First-principles data

PBEsol run on Fe₃PbGe₂ [P6̄m2, hexagonal] (remark: without LO-TO splitting) finished: highest-frequency Γ mode without LO–TO splitting = 294 cm⁻¹
HISS run on LaTi₂Ir₃ [P4/mmm, tetragonal] (remark: without LO-TO splitting) finished: highest-frequency Γ mode without LO–TO splitting = 377 cm⁻¹
r²SCAN run on B₄PAsSb₂ [Amm2, orthorhombic] (remark: without LO-TO splitting) finished: highest-frequency Γ mode without LO–TO splitting = 700 cm⁻¹
PET-MAD-S 1.6 (machine-learned potential) run on CsYO₂ [R3̄m, rhombohedral] (remark: without LO-TO splitting) finished: highest-frequency Γ mode without LO–TO splitting = 452 cm⁻¹
CHGNet 0.3.0 (machine-learned potential) run on Mn [R3̄m, rhombohedral] (remark: without LO-TO splitting) finished: highest-frequency Γ mode without LO–TO splitting = 216 cm⁻¹
PBEsol run on Sc₂InN [R3̄m, rhombohedral] (remark: without LO-TO splitting) finished: highest-frequency Γ mode without LO–TO splitting = 470 cm⁻¹
PBEsol run on Ag₂Au [I4/mmm, tetragonal], +3% (001) biaxial strain (remark: without LO-TO splitting) finished: highest-frequency Γ mode without LO–TO splitting = 162 cm⁻¹
PET-OMat-S+D3(BJ) (machine-learned potential) run on Na2AgCl3 [Immm] (remark: without LO-TO splitting) finished: highest-frequency Γ mode without LO–TO splitting = 205 cm⁻¹